First-principles data

According to PBEsol (partly with r2SCAN force constants) + T-matrix and Boltzmann transport, Mn on C's site in diamond (C) (charge -1, no free-carrier scattering, 1e20 defects/cm³) (remark: the same calculation in r2SCAN missed its lab check on dopants that give free carriers; from a small supercell, whose images affect the defect strongly) has a mean phonon-defect scattering rate from the mass change alone (4 THz) of 0.73 ns⁻¹, a mean phonon-defect scattering rate from the mass change alone (6 THz) of 5.4 ns⁻¹, a mean phonon-defect scattering rate from the mass change alone (8 THz) of 35 ns⁻¹, a mean phonon-defect scattering rate from the mass change alone (12 THz) of 330 ns⁻¹, a mean phonon-defect scattering rate from the mass change alone (16 THz) of 84 ns⁻¹ and a mean phonon-defect scattering rate from the mass change alone (24 THz) of 76 ns⁻¹.
According to r2SCAN + a Boltzmann size-effect model, AlB2-type NbB₂ (J ∥ [1̄21̄0] on (101̄0), single crystal, Fuchs-Sondheimer-type diffuse surfaces with p = 0) (remark: not checked against measurements; its bulk resistivity comes from a calculation that missed its lab check) has a thin-film resistivity at 295 K (5 nm thick) of 15.4 μΩ cm, a thin-film resistivity at 295 K (10 nm thick) of 12.7 μΩ cm and a thin-film resistivity at 295 K (20 nm thick) of 11.2 μΩ cm.
According to r2SCAN+rVV10, one Ir atom adsorbed on the Co(0001) slab with an applied equibiaxial tensile strain of 3% (remark: not checked against measurements) has a hopping diffusion barrier in the easiest direction of 0.071 eV.
According to r2SCAN-D4//ωB97X-D3(BJ), Cl-atom loss on electron ionization of gaseous FeCl₃ (products: FeCl₂⁺ + Cl + 2 e⁻) (remark: not checked against measurements) has a thermochemical threshold energy at 0 K of 12.54 eV.
According to DD-PBE0 on HSE06 geometries, the complex formed by hydrogen in an interstitial position and iron in an interstitial position (Hᵢ–Feᵢ) in Si (charge +2, spin 3/2, about Cs symmetry, nucleus: Si with 1 H at 1.59 Å, 3 Si at 2.34 to 2.41 Å and 1 Fe at 2.47 Å, 2.47 Å from the atom with the most spin) has a net spin on the atom (in its Voronoi cell) of 0.017 electrons.
According to scalar-relativistic PBE0, an isolated pair of neutral Ge and In atoms (lowest electronic state found, relative to the separate atoms) (remark: not checked against measurements) has an interaction energy (2.4 Å apart) of -1.995 eV.
According to r2SCAN ΔSCF on r2SCAN+rVV10 geometries, a Si atom (bonded to O and 3 C) of intact adsorbed SiMe3(OH) on bare RuAl(110) (coverage 1.00 per nm²) (remark: its lab check passed, but had no case like this; the hole is probably overscreened in this small cell) has a core-level Si 2p3/2 binding energy (from the Fermi level, calibrated to one measured line) of 101.47 eV.
At the LAK on r2SCAN geometries level, an O atom (bonded to 4 In; 3.81 Å from the defect) at interstitial H (charge +1; as a hydroxyl; nearest metals Zn at 2.3 Å, In at 2.3 Å, Zn at 2.4 Å, Ga at 2.7 Å and Zn at 3.0 Å) in a-In–Ga–Zn–O with cation ratio In:Ga:Zn = 2:1:3 (remark: such values missed their lab check; a learned potential made the glass; the sign means little, as η is near 1) shows a quadrupole coupling C_Q of ¹⁷O of -1.36 MHz.
At the ωB97M-V//PBE0-D3(BJ) level, the gas-phase reaction AsH2Et → AsH3 + C2H4 (remark: not checked against measurements) shows a reaction enthalpy at 298 K of 97.7 kJ/mol, a Gibbs energy of reaction at 298 K and 1 bar of 56 kJ/mol, a Gibbs energy of reaction at 500 K and 1 bar of 28 kJ/mol and a Gibbs energy of reaction at 700 K and 1 bar of 0.0 kJ/mol.
According to HSE06, Fe on B's site in BN in F-43m (in its lowest form at each charge) (remark: not checked against measurements) has a change in formation energy at a hydrostatic volume change of -1.5% (charge 0) of 391 meV, a change in formation energy at a hydrostatic volume change of +1.5% (charge 0) of -381 meV, a change in formation energy at -2% biaxial strain in the (001) plane (charge 0) of 800 meV, a change in formation energy at +2% biaxial strain in the (001) plane (charge 0) of -801 meV, a change in formation energy at -1% strain under uniaxial stress along [110] (charge 0) of 200 meV and a change in formation energy at +1% strain under uniaxial stress along [110] (charge 0) of -204 meV.
At the PBEsol level, the band of the rock of CH3 bonded to O (2 modes per cell) at the reacting site after the step O-H* + Hf(MeCp)2Me(OMe) → O-Hf(MeCp)2(OMe)* + CH4 on OH-terminated α-cristobalite SiO₂(101) with 4.9 single Si-OH groups per nm² (lateral cell size 1.6 nm²) (remark: such values missed their lab check in r2SCAN+rVV10; the product may have lower forms) shows a harmonic wavenumber (intensity-weighted mean) of 1135 cm-1.
According to optB88-vdW//rev-vdW-DF2, the reaction of adsorbed cyclo[CCH(O)CHCHCHCH] with adsorbed O to adsorbed cyclo[CCCH(O)CHCHCH] and OH on Ru(101̄1) (remark: not checked against measurements) has a reaction energy (each species adsorbed separately) of 0.57 eV.
At the harmonic transition-state theory on RPBE//rev-vdW-DF2 level, TiNI₂* + H* → TiNI* + HI* on TiN(100) (N/Ti termination) (remark: only an estimate, as no saddle converged) shows a log10 of the forward rate constant in s⁻¹ (200 °C, per site at unit coverages) of -8.9, a log10 of the forward rate constant in s⁻¹ (300 °C, per site at unit coverages) of -4.9 and a log10 of the forward rate constant in s⁻¹ (400 °C, per site at unit coverages) of -2.0.
According to B3LYP-D4/C-PCM, the fifth intermediate in the aqueous cleavage of the Si-N bond of Si(NHSiH3)2(NH2)-NH2 (a cluster model of silicon nitride) by water (helped by H2PO4⁻) (3 further explicit waters, etchant at 1 mol/L, associative path; at this point: adduct) has a Si-N distance (bond to the leaving group) of 2.006 Å, a Si-O distance (new bond) of 1.658 Å and an angle between the new bond and the bond to the leaving group of 87 degrees.
According to harmonic transition-state theory on rev-vdW-DF2, the reaction Mo(CO)6* → Mo(CO)5* + CO* on Mo(110) precovered with 9.1 CO per nm² (1.75 nm² cell) (remark: this method missed its lab check on clean surfaces' barriers; may be too fast, as any rise to the separated fragments isn't counted) has a log10 of the forward rate constant in s⁻¹ (200 °C) of 5.5, a log10 of the forward rate constant in s⁻¹ (300 °C) of 6.9, a log10 of the forward rate constant in s⁻¹ (400 °C) of 7.9 and a log10 of the reaction probability per collision from the gas (300 °C, if the layer doesn't block it) of 0.0.
According to r2SCAN, Mo solutes at the symmetric Σ11 (113)[11̄0] tilt boundary in fcc Cu (substitutional at Cu site, 3.14 solute atoms/nm²) (remark: the functionals differ on the solute's moment) has a magnetic moment of the Mo solute of 1.28 μB.
According to LAK, Sc₂Pd in Fd3̄m (geometry optimized at the r²SCAN level) (remark: it has a gap, or nearly one, in some functional, so may be no metal) has a ballistic conductance per area (across the (001) plane) of 0.183 ×10¹⁵ S/m², a ballistic conductance per area (across the (110) plane) of 0.179 ×10¹⁵ S/m² and a ballistic conductance per area (across the (111) plane) of 0.183 ×10¹⁵ S/m².
At the r2SCAN ΔSCF on r2SCAN+rVV10 geometries level, a C atom (bonded to H and 2 C, and to Si of the surface; one of 2 alike) of intact adsorbed NiCp2 on bare NiSi(010), in the setting Pnma, whose b is the shortest axis (coverage 0.89 per nm²) (remark: not checked against measurements; the thin slab distorts; the surface is metastable, as it has a lower form; partly dissociated, with a bond stretched by over 18%) shows a core-level C 1s binding-energy shift (relative to C bonded to 4 H in gaseous CH4, after adding the adsorbate-free surface's work function) of -2.19 eV, an initial-state part of the C 1s shift (relative to C bonded to 4 H in gaseous CH4, after adding the adsorbate-free surface's work function) of 1.66 eV and a final-state (screening) part of the C 1s shift (relative to C bonded to 4 H in gaseous CH4, after adding the adsorbate-free surface's work function) of -3.85 eV.
At the PBEsol on HSE06 geometries level, the model's 2 O atoms bonded to two Zn and one In in the amorphous InGaZnO4 in a stack of amorphous HfO2 on amorphous InGaZnO4 (remark: atoms' shifts narrowly missed their lab check; one small model of the interface) shows a mean initial-state O 1s binding-energy shift (relative to the mean line inside the amorphous InGaZnO4) of -0.44 eV, a lowest initial-state O 1s binding-energy shift (relative to the mean line inside the amorphous InGaZnO4) of -0.81 eV and a highest initial-state O 1s binding-energy shift (relative to the mean line inside the amorphous InGaZnO4) of -0.07 eV.
According to B2GP-PLYP-D3(BJ)//ωB97X-D3(BJ), the gas-phase dissociative electron attachment e⁻ + Ti(CH2SiMe3)Cl3 → Ti(CH2SiMe3)Cl2 + Cl⁻ (remark: not checked against measurements) has a thermochemical threshold energy at 0 K of 0.87 eV.
According to r2SCAN+rVV10, rock-salt Al₀.₇₅Sc₀.₂₅N doped with 4.17 at.% In (cation basis) (σ = 0, single SQS configuration, Al₃₄Sc₁₂In₂N₄₈) (remark: this method missed its lab check) has an energy relative to the wurtzite phase of 199.2 meV per formula unit.
According to ωB97M-V//ωB97X-D3(BJ), the gas-phase dissociation SeMe(iPr) → SeMe + iPr (remark: not checked against measurements) has a bond dissociation energy at 0 K of 2.46 eV.
According to CCSD(T)//ωB97X-D3(BJ), gas-phase dissociative attachment (e + VO(NH₂)₃ → NH₂⁻ + VO(NH₂)₂) (remark: not checked against measurements; some of this molecule's thresholds have a large triples correction) has a thermochemical threshold energy at 0 K of 2.59 eV.
At the LC-ωPBE-D3(BJ)/SMD//B3LYP-D4 level, the aqueous reaction in which the HO₂⁻ anion oxidizes the germanium–silicon bond of the SiGe model cluster Ge(SiH₃)₂(OH)-SiH₃ (reactants plus 3 explicit H2O, etchant conc. 1 M, multistep oxidative route) (remark: this method missed its lab check) shows a Gibbs energy of the reactant complex relative to the separated reactants (25 °C) of 8.3 kJ/mol, a Gibbs energy of the first transition state relative to the separated reactants (Si-O forms, 25 °C) of 27.6 kJ/mol, a Gibbs energy of the first intermediate relative to the separated reactants (with the bond whole, 25 °C) of 10.9 kJ/mol, a Gibbs energy of the second transition state relative to the separated reactants (Ge-Si breaks, 25 °C) of 49.5 kJ/mol, a Gibbs energy of the second intermediate relative to the separated reactants (with the bond broken and nothing in its place, 25 °C) of 19.6 kJ/mol and a Gibbs energy of the third transition state relative to the separated reactants (Ge-O forms and O-O breaks, 25 °C) of 76.8 kJ/mol.
At the PBEsol ΔSCF on HSE06 geometries level, a Si atom (bonded to 4 N at 1.74 to 1.91 Å; 4.0 Å from the defect's centre; 2.2 Å into the amorphous Si3N4 from the interface at the Ga face (0001) of GaN) at a Ga dangling bond (backed by three N) (charge +1; 1.1 Å into the GaN from the interface at the Ga face (0001) of GaN) in a stack of Si3N4 on the polar faces of GaN (remark: atoms' shifts narrowly missed their lab check; one small model of the interface; the frozen core made Si's shifts 12% too large in test molecules) shows a core-level Si 2p binding-energy shift (relative to the mean line inside the amorphous Si3N4 without the defect) of 0.82 eV, an initial-state part of the Si 2p shift (relative to the mean line inside the amorphous Si3N4 without the defect) of 1.02 eV and a final-state (screening) part of the Si 2p shift (relative to the mean line inside the amorphous Si3N4 without the defect) of -0.20 eV.
At the r2SCAN+rVV10 level, an M-phase (P21/c) ZrO₂ (1̄01) film with 8 layers of metal ions and vacuum on both sides (1 O replaced by NH on each surface per 35 Å² cell) (remark: not checked against measurements) shows an effective coordination number in cation layer 1 (counted from the surface, mean of both faces) of 5.1, an effective coordination number in cation layer 2 (counted from the surface, mean of both faces) of 6.8, an effective coordination number in cation layer 3 (counted from the surface, mean of both faces) of 6.7 and an effective coordination number in cation layer 4 (counted from the surface, mean of both faces) of 6.8.
According to LAK + a wind-force scattering model, the jump of one host Y atom into a neighboring Y vacancy in YSi in Cmcm (3.69 Å jump with fractional vector -0.5, -0.22, -0.5) (remark: the same calculation in r2SCAN missed its lab check; its sign is often wrong in transition metals) has an electron-wind coefficient K, the wind's effective charge times the resistivity (negative if pushed along the electron flow) (current along the jump) of -187 μΩ cm.
At the DD-RSH-CAM level, Bi on Pb's site in Pb2ZrTiO6 in R3m (on the 3a site with 9 O neighbours at a mean 2.77 Å) (remark: this charge state isn't settled) shows a distance from the Bi atom to its nearest neighbour, O (charge +3) of 2.14 Å, a displacement of the Bi atom from the lattice site (charge +3) of 0.25 Å, a distance from the Bi atom to its nearest neighbour, O (charge +1) of 2.14 Å, a displacement of the Bi atom from the lattice site (charge +1) of 0.30 Å, a distance from the Bi atom to its nearest neighbour, O (charge 0) of 2.17 Å and a displacement of the Bi atom from the lattice site (charge 0) of 0.47 Å.
According to r2SCAN+rVV10, a free-standing (101) film of 8 cation layers cut from polar orthorhombic (Pca21) Hf0.5Zr0.5O2 (polar axis c, Hf and Zr in alternate planes, with 1 × (O²⁻ added on the positive face and O²⁻ taken off on the negative face) per 37 Å² cell) (remark: not checked against measurements; it may have no barrier to the lower form; only metastable) has a mean bond length of O bound to 2 cations (at the polarization's positive face) of 2.04 Å, a mean Bader charge of O bound to 2 cations (at the polarization's positive face) of -1.28 e, a mean bond length of O bound to 3 cations (at the polarization's positive face) of 2.10 Å and a mean Bader charge of O bound to 3 cations (at the polarization's positive face) of -1.28 e.
According to PBEsol, Pd at the coincidence interface of Cu(111) with Si-terminated 3C-SiC(111) (one solute atom per 0.72 nm², matched at 13:9 surface cells, rotated by 13.9°, SiC strained by -1.4% and -1.4%) (remark: the same calculation in r2SCAN missed its lab check; an idealized interface, with no sites tried inside the SiC; the conductor would break within itself first) has a Rice-Wang change in the work of separation per solute atom (negative if embrittling) (solute on the Cu fracture surface) of 0.09 eV.
According to HSE06, a Si vacancy near the interface of pseudomorphic Si0.5Ge0.5 on Si(001) (2.1 Å into the Si0.5Ge0.5 from interface 1, at a site bonded to 2 Ge + 2 Si) (remark: one site in one model; this method missed its lab check) has an isotropic Si-29 hyperfine coupling of the atom with the most spin (charge state -1) of -395.9 MHz.
According to RPBE//rev-vdW-DF2, the reaction C2H5* → C2H4* + H* on Ni-terminated δ-Ni2Si(100) (axes b < a < c) has an activation barrier from the adsorbed reactant of 0.23 eV.